First-principles data

Crystal, Space group, Theory, Result
K2PdAs2Se6, No. 147, r2SCAN+rVV10 shifted to the HSE06 gap, refractive index at long wavelengths 3.23; electronic permittivity 10.5; refractive index at 589 nm 3.99; birefringence at long wavelengths 0.718; birefringence at 589 nm 0.851; onset of direct absorption at 1 per μm 1.20 eV
double perovskite Sr2YBiO6, -, r2SCAN shifted to the HSE06 gap, refractive index at long wavelengths 1.97; electronic permittivity 3.89; refractive index at 589 nm 2.02; birefringence at long wavelengths 0.013; birefringence at 589 nm 0.013; Abbe number 26
LaAgBr4, No. 12, r2SCAN+rVV10 shifted to the HSE06 gap, refractive index at long wavelengths 1.96; electronic permittivity 3.85; refractive index at 589 nm 2.02; birefringence at long wavelengths 0.074; birefringence at 589 nm 0.087; Abbe number 24
RbCeSe4, No. 125, r2SCAN+rVV10 shifted to the HSE06 gap, refractive index at long wavelengths 2.44; electronic permittivity 5.94; refractive index at 589 nm 2.78; birefringence at long wavelengths 0.453; birefringence at 589 nm 0.709; onset of direct absorption at 1 per μm 2.20 eV
KAg3Mg4F12, Im-3, r2SCAN shifted to the HSE06 gap, refractive index at long wavelengths 1.53; electronic permittivity 2.33; refractive index at 589 nm 1.54; Abbe number 73; onset of direct absorption at 1 per μm 5.49 eV; calculated onset above band gap 0.90 eV
stannite Cu2ZnSiTe4, I-42m, r2SCAN+rVV10 shifted to the HSE06 gap, refractive index at long wavelengths 3.16; electronic permittivity 9.98; refractive index at 589 nm 3.53; birefringence at long wavelengths 0.122; birefringence at 589 nm 0.508; onset of direct absorption at 1 per μm 1.22 eV
PbCrTeO6, No. 5, r2SCAN shifted to the HSE06 gap, refractive index at long wavelengths 2.26; electronic permittivity 5.12; refractive index at 589 nm 2.14; birefringence at long wavelengths 0.205; birefringence at 589 nm 0.614; onset of direct absorption at 1 per μm 1.88 eV
Na3AsSe4, I-43m, r2SCAN+rVV10 shifted to the HSE06 gap, refractive index at long wavelengths 2.38; electronic permittivity 5.66; refractive index at 589 nm 2.60; onset of direct absorption at 1 per μm 2.50 eV; calculated onset above band gap 1.06 eV; onset of direct absorption at 10 per μm 3.07 eV